Computed values

Calculations on Ba1 O3 Sn1 in R-3c with PBEsol (remark: doubtful: the cell may not be fully relaxed) yield a highest zone-centre vibration of the computed cell of 742.8 cm⁻¹. With PET-OMat-S (machine-learned potential), we obtain for ordered In0.5Ga0.5As0.75P0.25 in R3m a highest zone-centre vibration of the computed cell of 348.7 cm⁻¹ and an energy of mixing from InGaP2 and InGaAs2 in the R-3m structure of 3.490 meV/atom.